The Se_{i}⁰ defect in TiSn2PtSe8 [P1, #1] (24-atom cell, from the pure elements) was studied in PET-OMAD-S (machine-learned potential) (remark: doubtful: it includes the strain energy of another functional's geometry), where its defect formation energy equals 0.33 eV.
AlPTe2Se2 [P1] was studied in SCAN, where its volume equals 30.0 Å³/atom.
Y5Bi4S [I4/m, #87] was studied in r²SCAN+SOC (remark: doubtful: it includes the strain energy of another functional's geometry), where its energy of formation equals -1.30 eV/atom.
Within MACE-MPA-0 (machine-learned potential), MgTiAu4 [Cmmm] (remark: without LO-TO splitting) is found to have a top optical phonon of 244 cm-1.
Within HISS, SrMg4Ga2 [Cmmm, #65] is found to have a density of states within about 0.2 eV of the Fermi level of 0.347 states/eV per atom.
A (001) slab of FePt2 [I41/amd, #141] (23.0 Å film) was studied in DFT-r2SCAN, where its density of states within about 0.2 eV of the Fermi level equals 0.704 states/eV per atom, its spin polarisation near the Fermi level equals -35.91 % and its largest spin moment on one atom equals 3.605 μB.
A (010) slab of rubidium bisulfide [P21/m, #11] (5.0 Å film) was studied in GW (G₀W₀@r²SCAN) (remark: doubtful), where its computed smallest direct gap equals 6.324 eV.
Within DFT-PBEsol, a (010) slab of CsPbAs [R3m, #160] (10.9 Å film) is found to have an electron affinity of 2.57 eV.